Simulation summary

When the reaction Rh(acac)3* → Rh(acac)2* + acac* on Rh(211) precovered with 1.1 acac per nm² (1.78 nm² cell, acac: acetylacetonate) is calculated with harmonic transition-state theory on rev-vdW-DF2 (remark: this method missed its lab check on clean surfaces' barriers; any barrier to entering the layer is left out; DFT didn't follow the whole path; may be too fast, as any rise to the separated fragments isn't counted), the log10 of the reactive sticking coefficient at 300 °C, neglecting site blocking by the layer is 0.0.
We ran LC-ωPBE-D3(BJ)/SMD//B3LYP-D4 on the Si–C cleavage reaction Si(OSiH3)(OH)2–CH3 + 2 HF in water (cluster model of low-k OSG) (extra explicit H2O: 3, etchant: 1 mol/L, preassociated, mechanism: associative) (remark: this method missed its lab check) and found that its ΔG_RC relative to isolated reactants (T = 25 °C) is 23.5 kJ/mol, its Gibbs free energy of the first transition state (Si-F bond formation and 2 H transfers) relative to the separated reactants at 25 °C is 78.4 kJ/mol, its Gibbs free energy of the intermediate (adduct) relative to the separated reactants at 25 °C is 58.0 kJ/mol, its free energy of the second transition state (Si–C bond breaking, 2 hydrogen transfers) with respect to the isolated reactants at 25 °C is 172.9 kJ/mol and its product-complex free energy at 25 °C, referenced to the free reactants is -78.6 kJ/mol.
We ran PBEsol on HSE06 geometries on Si on C's site (charge 0; 2.0 Å into the 4H-SiC from the interface; nearest its centre are Si at 0.0 Å, C at 2.0 Å and Si at 2.2 Å) in a stack of SiO2 on (11-20) 4H-SiC (remark: atoms' shifts narrowly missed their lab check; one small model of the interface) and found that its C 1s ΔBE due to the defect (initial state, single atom, r = 2.0 Å from the defect centre) is -1.41 eV, its initial-state Si 2p core-electron binding energy shift (ΔCEBE) induced by the defect on one atom lying 2.2 Å from its centre, the lower in value of 2 classes at that radius is -0.61 eV, its initial-state Si 2p core-level shift (CLS) in binding energy due to the defect for a single atom at 2.2 Å from its centre (higher in value of 2 inequivalent sites there) is -0.49 eV, its Si 2p ΔBE due to the defect (initial state, single atom, r = 2.3 Å from the defect centre) is -0.01 eV, its Si 2p ΔBE due to the defect (initial state, single atom, r = 2.6 Å from the defect centre) is -0.09 eV and its O 1s ΔBE due to the defect (initial state, single atom, r = 2.7 Å from the defect centre) is -0.13 eV.
When Au at the Mo position (Au_Mo) in 2H-MoSe2 (P6_3/mmc, no. 194) is calculated with DD-RSH-CAM (remark: a further charge may be stable), the most positive stable charge is 1 e.
When a C atom (in C2F3O2; bonded to 3 F and C) of reacted CF3COOH (split into C2F3O2 (on Cu) and H (on O)) on clean (111) surface of Cu2O (0.81 nm⁻² coverage) is calculated with r2SCAN+rVV10 (remark: another termination may be more stable; the surface is metastable, as it has a lower form; includes a rearrangement of the slab; other products may be lower), the minimum C–F bond length is 1.33 angstrom, the largest bond length d(C–F) is 1.34 angstrom, the d(C–C) is 1.55 angstrom and the height relative to the topmost heavy atom of the surface before adsorption is 3.5 angstrom.
We ran r2SCAN on an O atom (bonded to 2 In and 2 Zn at 2.07 to 2.32 Å) in amorphous InZnO_x (In/Zn = 2/1) (pristine structure from quench run 4) (remark: such values missed their lab check; a learned potential made the glass) and found that its C_Q(¹⁷O) is -2.21 MHz and its η (EFG) is 0.64.
When the recoil ejection of Br from the surface of a-InGaZnO4 with OH (reconstructed), OH → Br at 1.7 nm⁻² (momentum imparted along the outward normal to Br lying 0.85 Å below the uppermost atom and held to the surface by 1 Br-Ga bond, 1.16 nm² surface cell at 0 K) is calculated with r2SCAN (remark: a learned potential made the glass), the initial length of the Br–Ga bond to the surface is 2.30 angstrom, the pre-kick Bader charge of the kicked Br is -0.53 e and the average QTAIM charge of the Ga atoms directly bonded to it before the impulse is 1.76 e.
We ran r2SCAN-D4//ωB97X-D3(BJ) on the gas-phase dissociative ionization e⁻ + NbCl4(NHtBu) → NbCl3(NHtBu)⁺ + Cl + 2 e⁻ (remark: not checked against measurements) and found that its thermodynamic threshold energy at 0 K is 9.97 eV.
We ran PBEsol on r2SCAN+rVV10 geometries on (K, Ta) co-doped Ruddlesden-Popper Sr5Ti4O13 (2 K on Sr sites and 2 Ta on Ti sites per 2 formula units) (minimum-energy arrangement found, unstressed, space group C2, Ruddlesden-Popper parent axes a ≤ b) (remark: this method missed its lab check) and found that its high-frequency dielectric constant along a is 5.45, its optical dielectric constant along the b axis is 5.45 and its c-axis electronic dielectric constant is 4.99.
When a complex of a substitutional Au atom and Fe at an interstitial site (Au_Si–Fe_i) in diamond cubic Si (charge +1, spin 1, about Cs symmetry, nucleus: Au with 4 Si at 2.33 to 2.49 Å and 1 Fe at 2.59 Å, part of the defect, 2.59 Å from the atom with the most spin) is calculated with r2SCAN on HSE06 geometries (remark: may be spin-contaminated), the Voronoi spin population of the atom is -0.135 electrons.
When solid TiZr(C5H11NO2)3(C3H7O)2 (C5H11NO2 has SMILES CN(CC[O-])CC[O-], C3H7O has SMILES CCC[O-]) (C2/c molecular crystal, primitive cell of 4 formula units, disorder represented by an ordered model) is calculated with r2SCAN-D4//rev-vdW-DF2 (remark: the same calculation in rev-vdW-DF2 missed its lab check on differences between like compounds), the static sublimation energy without vibrational contributions is 156.6 kJ/mol, the ΔH_sub(298 K) estimated as ΔE_static − 2RT is 151.6 kJ/mol and the D4 term of the sublimation energy excluding zero-point and thermal effects is 101.2 kJ/mol.
When a complex of C at the O position and C at the O position (C_O–C_O) in low quartz (SiO2) (most stable configuration of each charge state) is calculated with HSE06 (remark: depends on the cell's size; not checked against measurements), the formation energy relative to the unstrained crystal at -1.5% hydrostatic volume strain, defect charge 0 is -60 meV, the formation energy relative to the unstrained crystal at +1.5% hydrostatic volume strain, defect charge 0 is 75 meV, the strain-induced shift in formation energy under -2% in-plane biaxial strain on (001), charge state q = 0 is -180 meV, the strain-induced shift in formation energy under +2% in-plane biaxial strain on (001), charge state q = 0 is 281 meV, the ΔE_form (-1% strain, uniaxial stress ∥ [100], q = 0, most stable orientation) is -99 meV and the ΔE_form (+1% strain, uniaxial stress ∥ [100], q = 0, most stable orientation) is -16 meV.
We ran RPBE//r2SCAN+rVV10 on Nb(110) + 26.1 F/nm² (adsorbed on the bare surface) (A = 0.92 nm² per surface cell) (remark: a rebuilt layer, which a real surface needn't reach; r2SCAN+rVV10 missed its lab check on level shifts) and found that its work function is 5.18 eV and its shift in work function (ΔΦ) caused by the surface modification is 0.80 eV.
We ran LAK on r2SCAN geometries on an O atom (bonded to 4 In; 2.58 Å from the defect) at an O vacancy holding one H (charge +1; as H on metal; the missing O was bonded to 4 In; nearest metals In at 2.1 Å, In at 2.2 Å, In at 2.3 Å, In at 2.8 Å and In at 3.8 Å) in amorphous In-Ga-Zn oxide (In:Ga:Zn = 4:1:1) (remark: such values missed their lab check; a learned potential made the glass) and found that its C_Q(¹⁷O) is 0.90 MHz.
We ran harmonic transition-state theory on RPBE//rev-vdW-DF2 on the reaction Ir(EtCp)(CO)2* → Ir(CO)2* + (EtCp)* on Ir(111) precovered with 5.6 CO per nm² (lateral cell area: 1.61 nm²) (remark: any barrier to entering the layer is left out; may be too fast, as any rise to the separated fragments isn't counted) and found that its log10 of the reactive sticking coefficient at 300 °C, neglecting site blocking by the layer is -14.8.
When gaseous Si(CH2tBu)Cl3 (name: trichloro(neopentyl)silane) is calculated with binary-encounter-Bethe (BEB) theory on Hartree-Fock orbitals with an ωB97M-V threshold (remark: this method missed its lab check), the total electron-impact ionization cross section at the peak is 24.0 Å².